Relaxed structures from a DFT study of cleavage through a sheet of Hf on Ti sites in the (100) plane of TiN (Fm-3m); 2.79 Hf per nm² or 1 per 4 primitive cells of the plane, neutral cell, cut between atomic planes 2.12 Å apart, with Ti and N outermost on both sides

They can include metastable forms, forms that only their symmetry keeps from distorting, and reference structures, such as a clean host or a free molecule. Many lattices were held, and may come from another functional. Learned potentials proposed many of the starting structures, and made any amorphous part.

A slab (1 Hf, 24 N and 23 Ti atoms), relaxed in r2SCAN with the first 16 atoms held:
48
Lattice="5.9841 0 0 0 5.9841 0 0 0 23.1" pbc="T T F"
Ti 0.001 0 10.481
Ti 2.993 0 10.481
N 1.497 1.496 10.481
N 4.489 1.496 10.481
Ti 0.001 2.992 10.481
Ti 2.993 2.992 10.481
N 1.497 4.488 10.481
N 4.489 4.488 10.481
N 0.001 0 12.597
N 2.993 0 12.597
Ti 1.497 1.496 12.597
Ti 4.489 1.496 12.597
N 0.001 2.992 12.597
N 2.993 2.992 12.597
Ti 1.497 4.488 12.597
Ti 4.489 4.488 12.597
N 1.497 1.496 6.208
N 4.489 1.496 6.2
N 1.497 4.488 6.2
N 4.489 4.488 6.21
Ti 0.002 0.001 6.377
Ti 2.992 0.001 6.377
Ti 0.002 2.991 6.377
Ti 2.992 2.991 6.377
N 0.001 0 8.359
N 2.992 0 8.359
Ti 1.497 1.496 8.387
Ti 4.489 1.496 8.386
N 0.001 2.991 8.359
N 2.992 2.991 8.359
Ti 1.497 4.488 8.386
Ti 4.489 4.488 8.39
Ti 0.02 0.019 14.678
Ti 2.973 0.019 14.678
N 1.497 1.496 14.711
N 4.489 1.496 14.716
Ti 0.02 2.972 14.678
Ti 2.973 2.972 14.678
N 1.497 4.488 14.716
N 4.489 4.488 14.747
Ti 1.497 1.496 16.7
Ti 4.489 1.496 16.698
Ti 1.497 4.488 16.698
Hf 4.489 4.488 16.836
N 0.028 0.027 16.911
N 2.965 0.027 16.911
N 0.028 2.964 16.911
N 2.965 2.964 16.911

A periodic cell of the crystal with a sheet of the guest (HfTi23N24), relaxed in r2SCAN:
{"group": "P4/mmm", "cell": {"a": 5.984, "c": 12.796}, "sites": [["Hf", "1d", 0.5, 0.5, 0.5], ["N", "1a", 0, 0, 0], ["N", "1c", 0.5, 0.5, 0], ["N", "2f", 0, 0.5, 0], ["N", "2g", 0, 0, 0.3332], ["N", "2h", 0.5, 0.5, 0.3298], ["N", "4i", 0, 0.5, 0.3326], ["N", "4k", 0.2457, 0.2457, 0.5], ["N", "8r", 0.2501, 0.2501, 0.1655], ["Ti", "1b", 0, 0, 0.5], ["Ti", "2e", 0, 0.5, 0.5], ["Ti", "2g", 0, 0, 0.1673], ["Ti", "2h", 0.5, 0.5, 0.1659], ["Ti", "4i", 0, 0.5, 0.1662], ["Ti", "4j", 0.2502, 0.2502, 0], ["Ti", "8r", 0.246, 0.246, 0.33]]}
